{"compound": "InSnO2", "space_group": "R-3m", "method": "SevenNet-0 (machine-learned potential)", "elastic constant C44 [GPa]": 15.96, "Poisson's ratio (Hill average)": 0.364, "longitudinal speed of sound in a polycrystal [km/s]": 4.630, "transverse speed of sound in a polycrystal [km/s]": 2.143, "elastic Debye temperature [K]": 282.2}
{"compound": "InGaAl2P4", "space_group": "P-4m2", "method": "PET-OMAD-S (machine-learned potential)", "elastic constant C44 [GPa]": 48.65, "Poisson's ratio (Hill average)": 0.288, "Vickers hardness (empirical estimate) [GPa]": 5.705, "longitudinal speed of sound in a polycrystal [km/s]": 6.025, "transverse speed of sound in a polycrystal [km/s]": 3.287, "elastic Debye temperature [K]": 392.4}
{"compound": "α-AlAgO₂", "method": "DFT (PBEsol)", "elastic constant C44 [GPa]": 20.42, "highest zone-centre vibration of the computed cell [cm⁻¹]": 695.5, "Poisson's ratio (Hill average)": 0.333}
{"compound": "HfGa2Al", "space_group": "I4/mmm", "method": "PET-OMat-S (machine-learned potential)", "elastic constant C44 [GPa]": 65.91, "Poisson's ratio (Hill average)": 0.235, "longitudinal speed of sound in a polycrystal [km/s]": 4.622, "transverse speed of sound in a polycrystal [km/s]": 2.721, "elastic Debye temperature [K]": 347.2}
{"compound": "PdBaTe₂", "space_group": "I-4m2, No. 119", "method": "SevenNet-l3i5 (machine-learned potential)", "elastic constant C44 [GPa]": 11.34, "Poisson's ratio (Hill average)": 0.393, "longitudinal speed of sound in a polycrystal [km/s]": 3.168, "transverse speed of sound in a polycrystal [km/s]": 1.331, "elastic Debye temperature [K]": 141.7}
{"compound": "ZrNa₂F₆", "space_group": "P-31m, No. 162", "method": "DFT (PBEsol)", "elastic constant C44 [GPa]": 33.45, "Poisson's ratio (Hill average)": 0.274, "longitudinal speed of sound in a polycrystal [km/s]": 4.700, "transverse speed of sound in a polycrystal [km/s]": 2.622, "elastic Debye temperature [K]": 360.1}
{"compound": "Cd2Zn2Se3Te", "space_group": "R3m", "method": "PET-OMAD-S (machine-learned potential)", "elastic constant C44 [GPa]": 16.17, "Poisson's ratio (Hill average)": 0.341, "longitudinal speed of sound in a polycrystal [km/s]": 3.730, "transverse speed of sound in a polycrystal [km/s]": 1.833, "elastic Debye temperature [K]": 205.2}
{"compound": "SnSi5", "space_group": "I-4m2", "method": "PET-OMAD-S (machine-learned potential)", "elastic constant C44 [GPa]": 45.90, "Poisson's ratio (Hill average)": 0.287, "Vickers hardness (empirical estimate) [GPa]": 5.709, "longitudinal speed of sound in a polycrystal [km/s]": 6.251, "transverse speed of sound in a polycrystal [km/s]": 3.414, "elastic Debye temperature [K]": 403.9}
{"compound": "AlIn₂P₂As", "space_group": "P3m1, No. 156", "method": "PET-MAD-S 1.6 (machine-learned potential)", "elastic constant C44 [GPa]": 28.38, "Poisson's ratio (Hill average)": 0.289, "Vickers hardness (empirical estimate) [GPa]": 4.872, "longitudinal speed of sound in a polycrystal [km/s]": 4.971, "transverse speed of sound in a polycrystal [km/s]": 2.709, "elastic Debye temperature [K]": 308.6}
{"compound": "V₂PbSrO₈", "space_group": "P-3, No. 147", "method": "PET-OMat-S (machine-learned potential)", "elastic constant C44 [GPa]": 4.67, "Poisson's ratio (Hill average)": 0.401, "longitudinal speed of sound in a polycrystal [km/s]": 4.044, "transverse speed of sound in a polycrystal [km/s]": 1.647, "elastic Debye temperature [K]": 216.3}
{"compound": "SrCaAuSb", "space_group": "F-43m", "method": "DFT (PBEsol)", "elastic constant C44 [GPa]": 19.32, "Poisson's ratio (Hill average)": 0.276, "longitudinal speed of sound in a polycrystal [km/s]": 3.419, "transverse speed of sound in a polycrystal [km/s]": 1.901, "elastic Debye temperature [K]": 209.5}
{"compound": "Fe", "space_group": "Fm-3m, No. 225", "system": "at 2.5 GPa", "lab value": "Fe (Im-3m) at ambient pressure: Poisson's ratio = 0.293 (293 K), longitudinal speed of sound = 5.85 km/s (293 K, isotropic solid); Fe (cubic) at ambient pressure: transverse speed of sound = 3.23 km/s (0 K); Fe (α, Im-3m) at ambient pressure: Debye temperature = 470 K", "method": "DFT-LDA", "remark": "doubtful", "elastic constant C44 [GPa]": 283.5, "Poisson's ratio (Hill average)": 0.260, "longitudinal speed of sound in a polycrystal [km/s]": 8.031, "transverse speed of sound in a polycrystal [km/s]": 4.572, "elastic Debye temperature [K]": 713.0}
{"compound": "Fe5W3", "space_group": "R32", "method": "PET-OMat-S (machine-learned potential)", "elastic constant C44 [GPa]": 100.5, "Poisson's ratio (Hill average)": 0.337, "longitudinal speed of sound in a polycrystal [km/s]": 4.928, "transverse speed of sound in a polycrystal [km/s]": 2.444, "elastic Debye temperature [K]": 347.6}
{"compound": "ZnCsAs", "space_group": "P6₃/mmc, No. 194", "method": "GAM", "elastic constant C44 [GPa]": 10.54, "Poisson's ratio (Hill average)": 0.212, "longitudinal speed of sound in a polycrystal [km/s]": 3.157, "transverse speed of sound in a polycrystal [km/s]": 1.909, "elastic Debye temperature [K]": 193.8}
{"compound": "RbLi2InCl6", "space_group": "R-3", "method": "PET-MAD-S 1.6 (machine-learned potential)", "elastic constant C44 [GPa]": 4.24, "Poisson's ratio (Hill average)": 0.314, "longitudinal speed of sound in a polycrystal [km/s]": 3.274, "transverse speed of sound in a polycrystal [km/s]": 1.704, "elastic Debye temperature [K]": 187.3}
{"compound": "ZnAgHfMg", "space_group": "F-43m, No. 216", "method": "HSE06 hybrid DFT", "elastic constant C44 [GPa]": 66.48, "Poisson's ratio (Hill average)": 0.296, "longitudinal speed of sound in a polycrystal [km/s]": 4.217, "transverse speed of sound in a polycrystal [km/s]": 2.269, "elastic Debye temperature [K]": 286.7}
{"compound": "AlGa₅P₂Sb₄", "space_group": "P3m1, No. 156", "method": "HSE06 hybrid DFT", "elastic constant C44 [GPa]": 34.17, "Poisson's ratio (Hill average)": 0.243, "Vickers hardness (empirical estimate) [GPa]": 5.729, "longitudinal speed of sound in a polycrystal [km/s]": 4.771, "transverse speed of sound in a polycrystal [km/s]": 2.780, "elastic Debye temperature [K]": 309.7}
{"compound": "calcite-type ScBO₃", "space_group": "R-3c, No. 167", "method": "PET-OMAD-S (machine-learned potential)", "elastic constant C44 [GPa]": 72.55, "highest zone-centre vibration of the computed cell [cm⁻¹]": 1205, "Poisson's ratio (Hill average)": 0.299, "longitudinal speed of sound in a polycrystal [km/s]": 8.822, "transverse speed of sound in a polycrystal [km/s]": 4.723, "elastic Debye temperature [K]": 730.4}
{"compound": "ZrSc₂Zn₂", "space_group": "I4/mmm, No. 139", "method": "SevenNet-l3i5 (machine-learned potential)", "elastic constant C44 [GPa]": 27.00, "Poisson's ratio (Hill average)": 0.360, "longitudinal speed of sound in a polycrystal [km/s]": 4.317, "transverse speed of sound in a polycrystal [km/s]": 2.018, "elastic Debye temperature [K]": 248.2}
{"compound": "HfCu4Al3", "space_group": "P4/mmm", "method": "PET-OMat-S (machine-learned potential)", "elastic constant C44 [GPa]": 73.48, "Poisson's ratio (Hill average)": 0.318, "longitudinal speed of sound in a polycrystal [km/s]": 5.082, "transverse speed of sound in a polycrystal [km/s]": 2.625, "elastic Debye temperature [K]": 361.5}
{"compound": "Sn2Ge9Pb", "space_group": "P3m1", "method": "SevenNet-0 (machine-learned potential)", "elastic constant C44 [GPa]": 10.81, "Poisson's ratio (Hill average)": 0.377, "longitudinal speed of sound in a polycrystal [km/s]": 3.186, "transverse speed of sound in a polycrystal [km/s]": 1.414, "elastic Debye temperature [K]": 157.3}
{"compound": "Al₃Ga₃Sb₅As", "space_group": "P3m1, No. 156", "method": "DFT (PBEsol)", "elastic constant C44 [GPa]": 24.43, "Poisson's ratio (Hill average)": 0.268, "Vickers hardness (empirical estimate) [GPa]": 4.544, "longitudinal speed of sound in a polycrystal [km/s]": 4.431, "transverse speed of sound in a polycrystal [km/s]": 2.494, "elastic Debye temperature [K]": 272.5}
{"compound": "PtNi₃Sc₂", "space_group": "R-3m, No. 166", "method": "SevenNet-l3i5 (machine-learned potential)", "elastic constant C44 [GPa]": 44.50, "Poisson's ratio (Hill average)": 0.353, "longitudinal speed of sound in a polycrystal [km/s]": 5.009, "transverse speed of sound in a polycrystal [km/s]": 2.387, "elastic Debye temperature [K]": 326.5}
{"compound": "Au₄HfSc", "space_group": "P4/mmm, No. 123", "method": "PET-MAD-S 1.6 (machine-learned potential)", "elastic constant C44 [GPa]": 51.31, "Poisson's ratio (Hill average)": 0.352}
{"compound": "VTi₃C₂", "space_group": "R-3m, No. 166", "method": "MACE-MPA-0 (machine-learned potential)", "elastic constant C44 [GPa]": 34.66, "Poisson's ratio (Hill average)": 0.314, "longitudinal speed of sound in a polycrystal [km/s]": 6.835, "transverse speed of sound in a polycrystal [km/s]": 3.557, "elastic Debye temperature [K]": 509.3}
{"compound": "PtRhTa", "space_group": "P6₃/mmc, No. 194", "method": "PET-MAD-S 1.6 (machine-learned potential)", "elastic constant C44 [GPa]": 43.52, "Poisson's ratio (Hill average)": 0.360, "longitudinal speed of sound in a polycrystal [km/s]": 4.506, "transverse speed of sound in a polycrystal [km/s]": 2.107, "elastic Debye temperature [K]": 282.6}
{"compound": "NiRuSc₂", "space_group": "Fm-3m, No. 225", "method": "vdW-DF-C09", "elastic constant C44 [GPa]": 67.45, "Poisson's ratio (Hill average)": 0.306, "longitudinal speed of sound in a polycrystal [km/s]": 5.900, "transverse speed of sound in a polycrystal [km/s]": 3.118, "elastic Debye temperature [K]": 416.2}
{"compound": "In₃GaN₃As", "space_group": "P3m1, No. 156", "method": "DFT (PBEsol)", "elastic constant C44 [GPa]": 15.10, "Poisson's ratio (Hill average)": 0.381, "longitudinal speed of sound in a polycrystal [km/s]": 4.657, "transverse speed of sound in a polycrystal [km/s]": 2.044, "elastic Debye temperature [K]": 267.6}
{"compound": "Al₂SnFe₃", "space_group": "P4/mmm, No. 123", "method": "PET-OMat-S (machine-learned potential)", "elastic constant C44 [GPa]": 97.42, "Poisson's ratio (Hill average)": 0.282, "longitudinal speed of sound in a polycrystal [km/s]": 6.018, "transverse speed of sound in a polycrystal [km/s]": 3.313, "elastic Debye temperature [K]": 467.7}
{"compound": "Ga₂In₃As₄Sb", "space_group": "R3m, No. 160", "method": "DFT (PBEsol)", "elastic constant C44 [GPa]": 24.50, "Poisson's ratio (Hill average)": 0.281, "Vickers hardness (empirical estimate) [GPa]": 4.278, "longitudinal speed of sound in a polycrystal [km/s]": 4.101, "transverse speed of sound in a polycrystal [km/s]": 2.263, "elastic Debye temperature [K]": 249.7}
{"compound": "Ru5Ge2Si3", "space_group": "P4/mmm", "method": "PET-OMAD-S (machine-learned potential)", "elastic constant C44 [GPa]": 82.21, "Poisson's ratio (Hill average)": 0.314, "longitudinal speed of sound in a polycrystal [km/s]": 6.233, "transverse speed of sound in a polycrystal [km/s]": 3.246, "elastic Debye temperature [K]": 462.6}
{"compound": "Bi₂Ag₃Rb₂Fr", "space_group": "R-3m, No. 166", "method": "PET-MAD-S 1.6 (machine-learned potential)", "elastic constant C44 [GPa]": 12.47, "Poisson's ratio (Hill average)": 0.275, "longitudinal speed of sound in a polycrystal [km/s]": 2.151, "transverse speed of sound in a polycrystal [km/s]": 1.198, "elastic Debye temperature [K]": 119.1}